[r2SCAN ΔSCF] indium gallium oxide (amorphous, 2 In per 1 Ga), O atom (of a hydroxyl; neighbours Ga at 1.90 Å (which has 5 O), In at 2.19 Å (5 O); H at 0.981 Å; 0.98 Å from the defect) at interstitial H (charge -1; as a hydroxyl; nearest metals Ga at 2.3 Å, Ga at 2.4 Å, In at 2.6 Å, In at 2.8 Å and Ga at 3.0 Å) (remark: a learned potential made the glass; it may ionize in a larger cell; metals trap two of the electrons, and in HSE06 such forms are almost never as stable as charge +1; includes a lasting rearrangement of the glass; without the cell's charged background, about 0.2 eV higher per unit of positive charge): O 1s core-level shift (CLS) from the mean O binding energy in the pristine film = 0.30 eV
[RPBE ΔSCF on r2SCAN+rVV10 geometries] adsorbate-free Co(0001), O atom (in OH; bonded to H, and to 3 Co of the surface) of the adsorbed product of the step H2O → OH* + H* (H2O dissociates at a bond to H), adsorbate coverage of 1.19 per nm² (remark: not checked against measurements; the product may have lower forms): EB(O 1s) + Φ(adsorbate-free surface) − EB(O 1s of O bonded to 2 H in gas-phase H₂O) = -3.55 eV
[PBEsol ΔSCF on HSE06 geometries] SiO2 on 3C-SiC(001), O atom (bonded to 2 Si at 1.60 to 1.63 Å with an angle of 120°; at the interface) in a stack (remark: atoms' shifts narrowly missed their lab check; one small model of the interface): O 1s core-level shift with respect to the mean binding energy in the a-SiO₂ interior = -0.83 eV, O 1s binding-energy shift in the initial-state approximation, referenced to the mean line inside the amorphous SiO₂ layer = -0.02 eV, final-state term of ΔEB(O 1s) relative to the mean line inside the a-SiO₂ = -0.81 eV
[HSE06 ΔSCF on r2SCAN geometries] indium zinc oxide (amorphous, 2 In per 1 Zn), O atom (neighbours Zn at 1.92 Å (which has 3 O), Zn at 1.98 Å (4 O), In at 2.11 Å (5 O), In at 2.57 Å (5 O); 2.47 Å from the defect) at interstitial H (charge -1; as H on metal; nearest metals In at 1.7 Å, Zn at 1.8 Å, In at 2.1 Å, In at 3.3 Å and In at 3.4 Å) (remark: not checked against measurements; a learned potential made the glass; usually not the lowest form at this charge; without the cell's charged background, about 0.2 eV higher per unit of positive charge): O 1s core-level shift (CLS) from the mean O binding energy in the pristine film = -0.25 eV
[LAK ΔSCF on r2SCAN geometries] indium zinc oxide (amorphous, 5 In per 1 Zn), O atom (neighbours In at 2.07 Å (which has 5 O), In at 2.15 Å (6 O), In at 2.18 Å (6 O); 2.62 Å from the defect) at an O vacancy holding one H (charge -1; as H on metal; the missing O was bonded to 4 In; nearest metals In at 1.7 Å, In at 2.4 Å, In at 2.4 Å, In at 2.8 Å and Zn at 3.4 Å) (remark: not checked against measurements; a learned potential made the glass; metals trap two of the electrons, and in HSE06 such forms are almost never as stable as charge +1; without the cell's charged background, about 0.2 eV higher per unit of positive charge): O 1s core-level shift (CLS) from the mean O binding energy in the pristine film = -0.52 eV
[r2SCAN ΔSCF] cubic Sc₂O₃, Zr–H defect pair (Zr_Sc–Hᵢ), charge 0, on the Sc site with 6 O at 2.08 to 2.16 Å, atom: O with 1 Zr at 2.07 Å and 3 Sc at 2.10 to 2.17 Å, 2.1 Å from the defect (remark: such values missed their lab check): O 1s XPS chemical shift relative to the defect-free host = 0.32 eV, initial-state term of ΔEB(O 1s) (defective minus perfect crystal) = 0.32 eV, core-hole screening component of the oxygen 1s XPS chemical shift vs. the defect-free crystal = 0.00 eV
[HSE06 ΔSCF on r2SCAN geometries] indium zinc oxide (amorphous, 1 In per 2 Zn), O atom (of a hydroxyl; neighbours Zn at 1.92 Å (which has 4 O), Zn at 2.02 Å (4 O), In at 2.34 Å (6 O); H at 1.031 Å; 1.03 Å from the defect) at interstitial H (charge +1; as a hydroxyl; nearest metals Zn at 2.3 Å, Zn at 2.4 Å, Zn at 2.5 Å, In at 2.6 Å and Zn at 2.7 Å) (remark: a learned potential made the glass; includes a lasting rearrangement of the glass; without the cell's charged background, about 0.2 eV higher per unit of positive charge): O 1s core-level shift (CLS) from the mean O binding energy in the pristine film = 1.42 eV
[r2SCAN ΔSCF on HSE06 geometries] SiO₂/Si(001) under 1.5% biaxial tension, O atom (bonded to 2 Si at 1.60 to 1.62 Å with an angle of 149°; 4.3 Å from the defect's centre; 4.2 Å into the amorphous SiO2 from the other interface) at interstitial H (charge -1; 5.3 Å into the amorphous SiO2 from the interface) in a stack (remark: atoms' shifts narrowly missed their lab check; one small model of the interface): O 1s core-level shift relative to the same atom in the defect-free structure = -0.53 eV
[HSE06 ΔSCF on r2SCAN geometries] amorphous In-Ga-Zn oxide (In:Ga:Zn = 2:1:2), O atom (of a hydroxyl; neighbours Zn at 2.03 Å (which has 5 O), Zn at 2.20 Å (4 O), In at 2.28 Å (5 O); H at 0.968 Å; 0.97 Å from the defect) at interstitial H (charge +1; as a hydroxyl; nearest metals Zn at 2.5 Å, Zn at 2.6 Å, In at 2.8 Å, In at 2.8 Å and In at 3.2 Å) (remark: a learned potential made the glass; includes a lasting rearrangement of the glass; without the cell's charged background, about 0.2 eV higher per unit of positive charge): O 1s core-level shift (CLS) from the mean O binding energy in the pristine film = 1.31 eV
[LAK ΔSCF on r2SCAN geometries] amorphous In-Ga-Zn-O (In:Ga:Zn = 1:4:1), O atom (of a hydroxyl; neighbours Ga at 2.02 Å (which has 5 O), Zn at 2.04 Å (3 O), In at 2.29 Å (6 O); H at 0.974 Å; 0.97 Å from the defect) at interstitial H (charge -1; as a hydroxyl; nearest metals Zn at 2.3 Å, Ga at 2.3 Å, In at 2.5 Å, Ga at 2.8 Å and Ga at 3.0 Å) (remark: a learned potential made the glass; metals trap two of the electrons, and in HSE06 such forms are almost never as stable as charge +1; without the cell's charged background, about 0.2 eV higher per unit of positive charge): O 1s core-level shift (CLS) from the mean O binding energy in the pristine film = 1.43 eV
[r2SCAN ΔSCF on HSE06 geometries] amorphous SiO₂ capped with amorphous ZrO₂, O atom (bonded to 3 Zr at 2.06 to 2.13 Å; 2.6 Å from the defect's centre; 2.1 Å into the amorphous ZrO2 from the interface) at interstitial H (charge -1; 0.4 Å into the amorphous SiO2 from the interface) in a stack (remark: atoms' shifts narrowly missed their lab check; one small model of the interface; includes a wider rearrangement of the stack): O 1s CLS vs. mean BE inside defect-free a-ZrO₂ = 0.05 eV
[r2SCAN ΔSCF on HSE06 geometries] HfO2/SiO2 on Si(001), O atom (bonded to 1 Si at 1.69 Å and 2 Hf at 1.99 to 2.32 Å; 2.0 Å from the defect's centre; 0.3 Å into the amorphous SiO2 from the SiO2/HfO2 interface nearest the channel's upper face) at an O vacancy (charge 0; 0.5 Å into the amorphous SiO2 from the SiO2/HfO2 interface nearest the channel's upper face) in a stack (remark: atoms' shifts narrowly missed their lab check; one small model of the interface; a final state kept from drawing electrons into an empty level; without the defect, a final state kept from drawing electrons into an empty level): O 1s core-level shift relative to the same atom in the defect-free structure = 0.48 eV
[HSE06 ΔSCF on r2SCAN+rVV10 geometries] bare monoclinic HfO2(001), O atom (bonded to H and O; donating an H bond to O) of intact adsorbed H2O2, coverage 0.95 per nm² (remark: not checked against measurements; the surface is metastable, as it has a lower form; at best metastable, as a reacted form is lower; a bond of the surface opens; less sure, as electrons probably drifted into a level that the hole pulls down): O 1s binding energy shift relative to the O atom bonded to H and O in gas-phase H₂O₂ = -1.36 eV
[r2SCAN ΔSCF] amorphous Ga-Zn oxide (Ga:Zn = 1:1), O atom (neighbours Ga at 1.80 Å (which has 4 O), Ga at 1.84 Å (4 O), Zn at 2.30 Å (3 O); 3.47 Å from the defect) at an O vacancy holding one H (charge -1; as H on metal; the missing O was bonded to 1 Ga and 3 Zn; nearest metals Zn at 1.7 Å, Ga at 1.7 Å, Zn at 1.8 Å, Zn at 2.1 Å and Zn at 3.7 Å) (remark: not checked against measurements; a learned potential made the glass; it may ionize in a larger cell; metals trap two of the electrons; without the cell's charged background, about 0.2 eV higher per unit of positive charge): O 1s core-level shift (CLS) from the mean O binding energy in the pristine film = -0.38 eV
[HSE06 ΔSCF on r2SCAN geometries] indium zinc oxide (amorphous, 1 In per 1 Zn), O atom (neighbours In at 2.07 Å (which has 5 O), In at 2.21 Å (6 O), In at 2.26 Å (6 O), In at 2.51 Å (5 O); 2.67 Å from the defect) at an O vacancy (charge 0; the missing O was bonded to 4 In; nearest metals In at 1.4 Å, In at 2.0 Å, In at 2.4 Å, In at 2.5 Å and Zn at 3.3 Å) (remark: not checked against measurements; a learned potential made the glass): O 1s core-level shift (CLS) from the mean O binding energy in the pristine film = -0.22 eV
[r2SCAN ΔSCF] gallium zinc oxide (amorphous, 1 Ga per 5 Zn), O atom (of a hydroxyl; neighbours Zn at 2.02 Å (which has 4 O), Zn at 2.06 Å (5 O), Zn at 2.06 Å (4 O); H at 0.975 Å; 0.97 Å from the defect) at interstitial H (charge +1; as a hydroxyl; nearest metals Zn at 2.4 Å, Zn at 2.4 Å, Zn at 2.5 Å, Zn at 2.6 Å and Zn at 2.8 Å) (remark: a learned potential made the glass; includes a lasting rearrangement of the glass; without the cell's charged background, about 0.2 eV higher per unit of positive charge): O 1s core-level shift (CLS) from the mean O binding energy in the pristine film = 1.58 eV
[PBEsol ΔSCF on r2SCAN+rVV10 geometries] hydroxylated rutile SnO2(110), with 4.7 terminal OH and 4.7 bridging OH per nm², O atom (in CH4GaO; bonded to H and Ga; accepting an H bond from O, donating an H bond to O) of the adsorbed product of the step O-GaMe2* + H2O → O-GaMe(OH)* + CH4 (earlier: GaMe3 binds at O-H and loses Me as CH4), coverage 0.78 per nm² (remark: not checked against measurements; the product may have lower forms): XPS chemical shift of O 1s vs. O bonded to 2 H in H₂O(g) = -3.29 eV
[r2SCAN ΔSCF] indium zinc oxide (amorphous, 1 In per 3 Zn), O atom (neighbours Zn at 1.96 Å (which has 4 O), Zn at 2.01 Å (4 O), Zn at 2.12 Å (5 O), In at 2.13 Å (5 O)), quenched, defect-free, sample ID 7 (remark: not checked against measurements; a learned potential made the glass): O 1s core-level shift (CLS) from the mean O binding energy in the pristine film = 0.47 eV
[HSE06 ΔSCF on r2SCAN geometries] In₂O₃ (amorphous), O atom (neighbours In at 2.20 Å (which has 4 O), In at 2.23 Å (6 O), In at 2.32 Å (5 O), In at 2.42 Å (5 O); 2.43 Å from the defect) at an O vacancy holding one H (charge +1; as H on metal; the missing O was bonded to 3 In; nearest metals In at 2.1 Å, In at 2.2 Å, In at 2.3 Å, In at 3.1 Å and In at 3.2 Å) (remark: not checked against measurements; a learned potential made the glass; without the cell's charged background, about 0.2 eV higher per unit of positive charge): O 1s core-level shift (CLS) from the mean O binding energy in the pristine film = -0.37 eV
[HSE06 ΔSCF on r2SCAN+rVV10 geometries] (101) face of alpha-cristobalite SiO₂ carrying 4.9 hydroxyls per square nanometre as single silanols, O atom (in a molecule with no bond to the surface; bonded to B and C; accepting an H bond from O; one of 3 alike) of intact adsorbed B(OEt)3, adsorbate coverage of 0.61 per nm² (remark: not checked against measurements): core-level O 1s binding-energy shift (relative to O bonded to B and C in gaseous B(OEt)3) = 0.87 eV
[r2SCAN ΔSCF on HSE06 geometries] amorphous InGaZn₄O₇ capped with amorphous Al₂O₃, O atom (bonded to 1 O at 1.46 Å, 1 Zn at 2.02 Å and 1 In at 2.17 Å; bonded to the added O; 0.6 Å into the amorphous InGaZn4O7 from the interface) at interstitial O (charge 0; 0.3 Å into the amorphous Al2O3 from the interface) in a stack (remark: atoms' shifts narrowly missed their lab check; one small model of the interface; a final state kept from drawing electrons into an empty level): O 1s core-level shift relative to the same atom in the defect-free structure = 2.11 eV
[r2SCAN ΔSCF] monoclinic HfO₂(010) film with W(110) top and bottom electrodes and 5.6 × 10¹⁴ cm⁻² of extra oxygen, O atom (bonded to 2 Hf at 2.05 to 2.17 Å and 2 W at 2.08 to 2.34 Å; 2.4 Å from the defect's centre; 1.8 Å into the monoclinic HfO2(010) from the electrode's outer plane) at interstitial H (1.3 Å outside the electrode's outer plane) in a stack (remark: atoms' shifts narrowly missed their lab check; one small model of the interface): O 1s core-level shift relative to the same atom in the defect-free structure = 0.26 eV
[r2SCAN ΔSCF] indium gallium oxide (amorphous, 1 In per 5 Ga), O atom (of a hydroxyl; neighbours Ga at 2.00 Å (which has 5 O), In at 2.23 Å (6 O), Ga at 2.26 Å (6 O); H at 0.981 Å; 0.98 Å from the defect) at interstitial H (charge +1; as a hydroxyl; nearest metals Ga at 2.4 Å, Ga at 2.6 Å, Ga at 2.7 Å, In at 2.8 Å and In at 2.9 Å) (remark: a learned potential made the glass; without the cell's charged background, about 0.2 eV higher per unit of positive charge): O 1s core-level shift (CLS) from the mean O binding energy in the pristine film = 1.16 eV
[r2SCAN ΔSCF on HSE06 geometries] relaxed-Si₀.₇₅Ge₀.₂₅(001)/SiO₂ heterostructure, O atom (bonded to 2 Si at 1.59 to 1.66 Å with an angle of 132°; 3.4 Å from the defect's centre; 1.3 Å into the amorphous SiO2 from the interface) at a Ge dangling bond (backed by three Si) (charge -1; 0.4 Å into the Si0.75Ge0.25 from the interface) in a stack (remark: atoms' shifts narrowly missed their lab check; one small model of the interface; the alloy is an ordered stand-in): O 1s core-level shift relative to the same atom in the defect-free structure = -0.75 eV